Simulation summary

DFT-PBEsol predicts that CoCu₂Al [#166] has a length of lattice vector a of 2.587 Å and a c of 24.75 Å.

DFT-PBEsol gives a neutral Zn_{Mg} center in MgZnO₂ [#166] (under +2.4% of biaxial strain in the (0001) plane ({111} on the underlying cubic axes), 28-atom cell) a computed widest DOS gap near the Fermi level E_F of 2.020 eV and a computed ε(lowest unoccupied) − ε(highest occupied) of 2.020 eV. Measurements on Mg0.5Zn0.5O (alloy) find a band gap of 4.5 eV (film).